{"formula": "triclinic BiTaO4", "case": "Na at the Ta position (site 1 of 2), substituted fraction x = 1/4", "xc": "DFT (r2SCAN)", "cell length a [angstrom]": 5.325, "b-axis lattice constant [angstrom]": 7.989, "cell length c [angstrom]": 7.604, "average distance from the dopant site to its 6 nearest neighbors [angstrom]": 2.320, "per-atom volume change ΔV/V_0 [%]": -2.079}
{"formula": "wolframite-type NiMoO4", "case": "Zn at the Ni position, substituted fraction x = 1/4", "xc": "PBEsol+DMFT", "remark": "not the ground state", "largest screened d-shell local moment in the paramagnetic phase [μ_B]": 1.819, "largest instantaneous d-shell moment m_inst [μ_B]": 1.875}